Calculated properties

| Formula | Theory | Remark | Calculated band gap excluding tail states [eV] |
|---|---|---|---|
| melt-quenched amorphous Ge0.32Si0.11Te0.188S0.382 | DFT-HSE06 | a learned potential made the glass | 1.97 |
| melt-quenched amorphous Ge0.18As0.41Te0.344S0.066 | DFT-HSE06 | a learned potential made the glass | 1.47 |
| melt-quenched amorphous Si0.18As0.27Te0.451Se0.099 | DFT-HSE06 | a learned potential made the glass | 1.71 |
| melt-quenched amorphous Ge0.21Se0.79 | DFT-HSE06 | a learned potential made the glass | 2.39 |
| amorphous As22Se78 | r²SCAN+D3 | a learned potential made the glass | 1.67 |
| melt-quenched amorphous Ge0.335Se0.665 | r²SCAN+D3 | a learned potential made the glass | 1.63 |
| melt-quenched amorphous Ge0.05Si0.11As0.27Te0.467Se0.103 | r²SCAN+D3 | a learned potential made the glass | 1.23 |
| melt-quenched amorphous Ge0.115As0.24Sb0.23Te0.261S0.154 | DFT-HSE06 | a learned potential made the glass | 1.46 |
| melt-quenched amorphous Si0.18Te0.287Se0.533 | r²SCAN+D3 | a learned potential made the glass | 1.43 |
| melt-quenched amorphous Ge0.14As0.27Te0.484Se0.106 | DFT-HSE06 | a learned potential made the glass | 1.39 |
| melt-quenched amorphous Si0.16Sb0.15Te0.345Se0.345 | DFT-HSE06 | a learned potential made the glass | 1.82 |
| amorphous Sb9Si6S85 | DFT-HSE06 | a learned potential made the glass | 2.76 |
| melt-quenched amorphous Ga0.06As0.15Te0.103Se0.687 | DFT-HSE06 | a learned potential made the glass | 1.87 |
| melt-quenched amorphous As0.19Te0.81 | DFT-HSE06 | a learned potential made the glass | 1.21 |
| amorphous Ge25Sb24Se37.7Te13.3 | r²SCAN+D3 | a learned potential made the glass | 1.25 |
| melt-quenched amorphous Ge0.36As0.19Te0.063S0.387 | DFT-HSE06 | a learned potential made the glass | 1.90 |
| melt-quenched amorphous Ge0.08As0.27Sb0.16Te0.402Se0.088 | r²SCAN+D3 | a learned potential made the glass | 1.10 |
| melt-quenched amorphous Ge0.06Si0.13As0.24Se0.57 | DFT-HSE06 | a learned potential made the glass | 2.46 |
| melt-quenched amorphous As0.2Se0.48S0.32 | DFT-HSE06 | a learned potential made the glass | 2.39 |
| amorphous As47Ge11.5Se36.5S5 | DFT-HSE06 | a learned potential made the glass | 1.97 |
| melt-quenched amorphous As0.4Se0.45S0.15 | DFT-HSE06 | a learned potential made the glass | 2.28 |
| amorphous As27Ge6Ga5Te39.7S22.3 | DFT-HSE06 | a learned potential made the glass | 1.48 |
| melt-quenched amorphous Ge0.29As0.27Se0.44 | DFT-HSE06 | a learned potential made the glass | 1.85 |
| amorphous Ge30Si20Se31Te19 | DFT-HSE06 | a learned potential made the glass | 1.80 |